DFT results

Crystal; Symmetry; Case; Functional; E_form [eV per atom]; lab value
In2 Sn1; No. 139; nonmagnetic calculation; r2SCAN meta-GGA; 0.1; -
H3 Hf1 Ni1; No. 63; -; r2SCAN meta-GGA; -0.4; -
Co1 Fe1 Mg3 S5; No. 1; -; r2SCAN meta-GGA; -1.1; -
Ge1 Ta2 Te6; No. 166; -; r2SCAN+rVV10; -0.2; -
PtTi2O6; P-31m; -; r2SCAN meta-GGA; -2.3; -
Ba1 Mn1 Sb1 Se4; No. 14; -; r2SCAN meta-GGA; -1.0; -
Ga1 La1 Mg2 Mn1 P4; No. 11; -; r2SCAN+rVV10; -0.8; -
Cu3 Ni1 O5; No. 12; -; r2SCAN+U; -0.8; -
Cr1 Cu1 Fe1 Pt1 W4; No. 139; -; r2SCAN meta-GGA; 0.1; -
B2 Co13 Ir4; No. 65; -; r2SCAN meta-GGA; 0.0; -
CsIO3; P21/m; -; r2SCANh; -0.9; CsIO3 (phase not stated): formation enthalpy -526.3 kJ/mol (298 K)
Ca6 Ge4 La2 Mn3 Ni1 O24; No. 148; -; r2SCAN meta-GGA; -2.6; -
Au2 Cu3 Ti1; No. 189; -; r2SCAN meta-GGA; -0.1; -
Fe4 S3; No. 11; -; r2SCAN+rVV10; -0.4; -
YCuAlP; P21/m; -; r2SCAN+rVV10; -1.0; -
Cu2 Mo1 O6; No. 12; -; r2SCAN meta-GGA; -1.2; -
As3 Fe4 Li3 P1; No. 99; -; r2SCAN meta-GGA; -0.4; -
Al1 S3 Ti1; No. 8; -; r2SCAN+rVV10; -1.4; -
Y2NbPd9; P4/mmm; -; r2SCAN meta-GGA; -0.7; -
Ag3 Hf1 O5 Rh1; No. 12; -; r2SCAN meta-GGA; -1.4; -
Ca3 Se2 Te1; No. 164; -; r2SCAN meta-GGA; -2.2; -
NiAl3SiN5; P21; -; r2SCAN meta-GGA; -1.2; -
antiperovskite Ce3AlN; -; -; r2SCAN meta-GGA; -0.9; -
Al2 Te5 Ti1; No. 12; -; r2SCAN+rVV10; -0.6; -